titanium at the coincidence-site-lattice interface between rhodium (111) and titanium-terminated TiN(111), solute at its lowest-energy site, one per 1.00 nm², with TiN strained -0.4% and -0.4% to fit a 16:13 surface-cell match at 13.9° rotation
functional: r2SCAN
remark: an idealized interface, with no sites tried inside the TiN
nearest Rh neighbor distance of the Ti solute: 2.65 Å
Bader charge on the Ti solute atom: 1.54 e
Hirshfeld magnetic moment of the titanium solute: 0.00 μB
Voronoi atomic volume of segregated Ti: 13.8 Å³